First-principles data

| compound | symmetry | case | method | remark | E_f [eV atom⁻¹] |
|---|---|---|---|---|---|
| MgYNi2Si2 | P-3m1 | - | DFT-LDA | doubtful: it includes the strain energy of another functional's geometry | -0.70 |
| AsNi4P3Yb2 | Amm2 | - | HSE | - | -0.88 |
| As2NaPb2Rb | P3m1 | - | r2SCAN+rVV10 | doubtful: it includes the strain energy of another functional's geometry | -0.40 |
| Sr4Pb4S4TeSe3 | R3m | - | r²SCAN | - | -1.49 |
| dihafnium nitride | P-3m1 | - | r²SCAN | - | -1.36 |
| IrS4Sn | P2/m | two-dimensional (2D) nanosheet, 1 monolayer | rVV10 | - | -0.34 |
| Al2Hf2Ni3Pd | P3m1 | - | DFT-LDA | doubtful: it includes the strain energy of another functional's geometry | -0.71 |
| TaCu5 | P4/mmm | - | OFR2 | doubtful: it includes the strain energy of another functional's geometry | 0.07 |